{"formula": "single Ru adatom on Cu(100) with 0.25 ML Au substituted into the top layer", "xc": "RPBE", "remark": "the same calculation in r2SCAN+rVV10 missed its lab check on metal adatoms; the adatom is metastable, as it's lower once it enters or rearranges the surface; the added element's arrangement is assumed", "adsorption energy relative to the free atom (negative = bound) [eV]": -2.995}